HSE06 on r2SCAN geometries run on non-crystalline In-Ga oxide of metal composition In:Ga = 1:2, O atom (bonded to 1 In and 2 Ga; to 1 In and 3 Ga without the defect; 3.02 Å from the defect) at interstitial H (charge +1; as a hydroxyl; nearest metals Ga at 2.4 Å, Ga at 2.4 Å, Ga at 2.7 Å, Ga at 2.8 Å and Ga at 3.0 Å) (remark: such values missed their lab check; a learned potential made the glass; includes a lasting rearrangement of the glass) finished: C_Q(¹⁷O) = -2.89 MHz
HSE06 on r2SCAN geometries run on amorphous InGaZnO4 of low density (5.53 g/cm³), O atom (bonded to 1 In and 2 Zn; 3.46 Å from the defect) at an O vacancy holding one H (charge +1; as H on metal; the missing O was bonded to 1 In and 2 Zn; nearest metals Zn at 1.5 Å, Zn at 1.6 Å, In at 2.5 Å, Ga at 2.9 Å and Zn at 3.4 Å) (remark: such values missed their lab check; a learned potential made the glass) finished: C_Q(¹⁷O) = 5.44 MHz
LAK on r2SCAN geometries run on a-InGaZnO (In:Ga:Zn = 10:1:1), O atom (bonded to 3 In and 1 Ga at 1.88 to 2.24 Å), defect-free, quenched sample 1 (remark: such values missed their lab check; a learned potential made the glass; the sign means little, as η is near 1) finished: C_Q(¹⁷O) = -2.16 MHz
LAK on r2SCAN geometries run on a-InGaZnO (In:Ga:Zn = 3:1:2), O atom (bonded to 1 In, 2 Ga and 1 Zn; 2.99 Å from the defect) at interstitial H (charge -1; as a hydroxyl; nearest metals Zn at 2.3 Å, Zn at 2.5 Å, In at 2.6 Å, In at 2.6 Å and In at 2.9 Å) (remark: such values missed their lab check; a learned potential made the glass; it may ionize in a larger cell; metals trap two of the electrons, and in HSE06 such forms are almost never as stable as charge +1; the sign means little, as η is near 1) finished: C_Q(¹⁷O) = -3.40 MHz
HSE06 on r2SCAN geometries run on amorphous In-Ga-Zn oxide (In:Ga:Zn = 5:1:6), O atom (bonded to 2 In and 2 Zn; 2.85 Å from the defect) at interstitial H (charge -1; as H on metal; nearest metals In at 2.1 Å, In at 2.2 Å, In at 2.2 Å, In at 2.9 Å and Zn at 2.9 Å) (remark: such values missed their lab check; a learned potential made the glass; usually not the lowest form at this charge) finished: C_Q(¹⁷O) = 1.73 MHz
DFT-r2SCAN run on non-crystalline In-Ga oxide of metal composition In:Ga = 3:1, O atom (neighbours Ga at 1.98 Å (which has 4 O), In at 2.18 Å (5 O), In at 2.27 Å (4 O), In at 2.53 Å (6 O); 2.58 Å from the defect) at an O vacancy holding one H (charge +1; as H on metal; the missing O was bonded to 1 In and 2 Ga; nearest metals Ga at 2.1 Å, In at 2.3 Å, Ga at 2.7 Å, Ga at 3.3 Å and In at 3.5 Å) (remark: such values missed their lab check; a learned potential made the glass; the sign means little, as η is near 1) finished: C_Q(¹⁷O) = -2.20 MHz, η_Q = 0.99
HSE06 on r2SCAN geometries run on a-Ga2O3, O atom (bonded to 3 Ga at 1.82 to 1.98 Å) (the higher in coupling of 2 such), defect-free, quenched sample 4 (remark: such values missed their lab check; a learned potential made the glass) finished: C_Q(¹⁷O) = 5.69 MHz
HSE06 on r2SCAN geometries run on amorphous In-Zn oxide (In:Zn = 1:1), O atom (bonded to 2 In and 2 Zn at 1.90 to 2.29 Å), defect-free, quenched sample 2 (remark: such values missed their lab check; a learned potential made the glass) finished: C_Q(¹⁷O) = 2.84 MHz
LAK on r2SCAN geometries run on amorphous In-Ga oxide (In:Ga = 1:1), O atom (bonded to 4 In; 3.89 Å from the defect) at interstitial H (charge -1; as H on metal; nearest metals Ga at 1.6 Å, In at 1.8 Å, Ga at 3.3 Å, In at 3.3 Å and In at 3.5 Å) (remark: such values missed their lab check; a learned potential made the glass; usually not the lowest form at this charge; includes a lasting rearrangement of the glass) finished: C_Q(¹⁷O) = -2.79 MHz
LAK on r2SCAN geometries run on a-InGaZnO (In:Ga:Zn = 1:4:1), O atom (bonded to 1 In and 2 Ga; 3.38 Å from the defect) at interstitial H (charge -1; as H on metal; nearest metals Ga at 1.6 Å, Ga at 2.2 Å, Ga at 3.2 Å, Ga at 3.3 Å and In at 3.4 Å) (remark: such values missed their lab check; a learned potential made the glass; usually not the lowest form at this charge; includes a lasting rearrangement of the glass) finished: C_Q(¹⁷O) = 5.10 MHz
HSE06 on r2SCAN geometries run on amorphous In-Ga-Zn oxide (In:Ga:Zn = 1:3:2), O atom (bonded to 1 In, 1 Ga and 2 Zn at 1.83 to 2.30 Å), defect-free, quenched sample 5 (remark: such values missed their lab check; a learned potential made the glass) finished: C_Q(¹⁷O) = -3.31 MHz
DFT-r2SCAN run on non-crystalline Ga-Zn oxide of metal composition Ga:Zn = 1:2, O atom (bonded to 2 Ga and 2 Zn; 3.47 Å from the defect) at an O vacancy (charge 0; the missing O was bonded to 1 Ga and 3 Zn; nearest metals Zn at 1.5 Å, Ga at 1.7 Å, Zn at 2.0 Å, Zn at 3.1 Å and Zn at 3.2 Å) (remark: such values missed their lab check; a learned potential made the glass) finished: C_Q(¹⁷O) = 4.37 MHz, η_Q = 0.17